Simulation summary

Task: estimate the DFT-r2SCAN result for Ba2VIrO6 (barium vanadium iridium oxide) (Fm-3m, cubic).
Answer: calculated Eg sampled on the k-grid (possibly larger than the full-zone gap, set to 0 when less than 0.1 eV) 0.63 eV

Task: estimate the DFT-r2SCAN result for NaLiCr3O7 (sodium lithium chromium oxide) (Pm, monoclinic).
Answer: calculated Eg sampled on the k-grid (possibly larger than the full-zone gap, set to 0 when less than 0.1 eV) 0.00 eV

Q: What does DFT-PBE give for Cr3Ga3Al6Si (chromium gallium aluminum silicide) (P6_3/mmc, hexagonal)?
A: The calculated Eg sampled on the k-grid (possibly larger than the full-zone gap, set to 0 when less than 0.1 eV) is 0.00 eV.

Q: What does PBE+U give for Sr4V6WO16 (I-43m)?
A: The calculated Eg sampled on the k-grid (possibly larger than the full-zone gap, set to 0 when less than 0.1 eV) is 1.11 eV.

Task: estimate the PBE+U result for KFeV2O7 (P2/c).
Answer: calculated Eg sampled on the k-grid (possibly larger than the full-zone gap, set to 0 when less than 0.1 eV) 2.21 eV

Q: What does DFT-r2SCAN give for Na3Mn2PdO6 (sodium manganese palladium oxide) (C2/m, monoclinic)?
A: The calculated Eg sampled on the k-grid (possibly larger than the full-zone gap, set to 0 when less than 0.1 eV) is 0.00 eV.

Q: What does PBE+U give for Mn3CdO6 (manganese cadmium oxide) (Cmmm, orthorhombic)?
A: The calculated Eg sampled on the k-grid (possibly larger than the full-zone gap, set to 0 when less than 0.1 eV) is 0.00 eV.

Task: estimate the DFT-PBE result for TbNiGa (Pnma) (remark: 4f levels left out).
Answer: calculated Eg sampled on the k-grid (possibly larger than the full-zone gap, set to 0 when less than 0.1 eV) 0.00 eV

Q: What does PBE+U give for Gd4EuGeSi2 (I4/mcm)?
A: The calculated Eg sampled on the k-grid (possibly larger than the full-zone gap, set to 0 when less than 0.1 eV) is 0.00 eV.

Q: What does PBE+U give for MgEuAg (Pnma)?
A: The calculated Eg sampled on the k-grid (possibly larger than the full-zone gap, set to 0 when less than 0.1 eV) is 0.00 eV.

Q: What does PBE+U give for Tl2InCrF6 (thallium indium chromium fluoride) (Fm-3m, cubic)?
A: The calculated Eg sampled on the k-grid (possibly larger than the full-zone gap, set to 0 when less than 0.1 eV) is 2.30 eV.

Q: What does PBE+U give for LiCaMnF6 (lithium calcium manganese fluoride) (Cc, monoclinic)?
A: The calculated Eg sampled on the k-grid (possibly larger than the full-zone gap, set to 0 when less than 0.1 eV) is 1.79 eV.